First-principles data

According to LDA, ordered Zn₂Ge₀.₅Si₀.₅O₄ (I4̄, #82) (+3.6% shear strain between [001] and [100]) (remark: doubtful) has a hole effective mass (harmonic mean over directions) of 3.500 m_0. According to revPBE+D3, ordered Mg₀.₃₇₅Cd₀.₅Hg₀.₁₂₅Se (Pm, #6) (+2% biaxial strain in the (010) plane, other dimensions held) has a hole effective mass (harmonic mean over directions) of 0.322 m_0, a strain energy of 7.313 meV/atom and a mean in-plane stress (negative in compression) of 2.057 GPa. According to GGA-PBE, Pb₃CdSe₄ (C2/m, #12) has a hole effective mass (harmonic mean over directions) of 0.240 m_0. At the rev-vdW-DF2 level, ScB2N3 (Cmcm) (at 4 GPa) shows a hole effective mass (harmonic mean over directions) of 0.930 m_0. According to LDA, ordered In₀.₅Ga₀.₃₇₅Al₀.₁₂₅N (P4̄, #81) has a hole effective mass (harmonic mean over directions) of 0.216 m_0. According to r2SCAN+D3(BJ), ordered SnS₁.₇₅Se₀.₂₅ (P3m1, #156) has a hole effective mass (harmonic mean over directions) of 0.563 m_0. According to r2SCAN+D3(BJ), TaNb₂VO₁₀ (Pm, #6) (remark: doubtful) has a hole effective mass (harmonic mean over directions) of 2.113 m_0. According to GGA-PBEsol, Mg₂ZrSiO₆ (R3, #146) (remark: doubtful) has a hole effective mass (harmonic mean over directions) of 2.378 m_0. According to PW91, Au₈O₃S (P4̄2m, #111) (+0.8% biaxial strain in the (001) plane) has a hole effective mass (harmonic mean over directions) of 0.269 m_0. According to GGA-PBEsol, La₂ScGaO₆ (Fm3̄m, #225) (remark: doubtful) has a hole effective mass (harmonic mean over directions) of 0.948 m_0. According to GLLB-SC, PbCd₅S₂Se₄ (Cm, #8) (remark: doubtful) has a hole effective mass (harmonic mean over directions) of 1.033 m_0. According to GGA-PBEsol, Ca₃HfZr₂O₉ (Cmmm, #65) (remark: doubtful) has a hole effective mass (harmonic mean over directions) of 1.329 m_0. At the GGA-PBEsol level, lithium orthotitanate (Cmcm, #63) (+6.75% shear strain between [001] and [010]) (remark: doubtful) shows a hole effective mass (harmonic mean over directions) of 2.323 m_0. At the LDA level, PbCdBr₄ (P2/m, #10) shows a hole effective mass (harmonic mean over directions) of 1.167 m_0. According to LDA, WMoS4 (Pm) (+2.25% biaxial strain in the (001) plane) has a hole effective mass (harmonic mean over directions) of 0.583 m_0. Experimentally, unstrained TiO2 (anatase, I41/amd) has a hole mass of 0.8 m_e (298 K). At the GGA-PBE level, brookite TiO2 (Pbca) (+1.5% uniaxial strain along [010]) shows a hole effective mass (harmonic mean over directions) of 1.482 m_0, a strain energy of 1.306 meV/atom and a tension-positive uniaxial stress of 2.701 GPa.